Simulation summary

We ran DFT (PBEsol) on Ag at the Σ7 (0001) twist GB in hcp Ru (one solute atom per 1.33 nm²) (remark: the same calculation in r2SCAN missed its lab check) and found that its segregation energy at the preferred site with respect to the substitutional position in bulk Ru (negative = exothermic) is -0.72 eV.